DFT results

Crystal & Space group & Theory & Result \\
\hline
Hf3CBi & #63 & r²SCAN & formation energy -0.58 eV per atom \\
Ti5Mg2N8 & #12 & r²SCAN & bulk modulus 210 GPa \\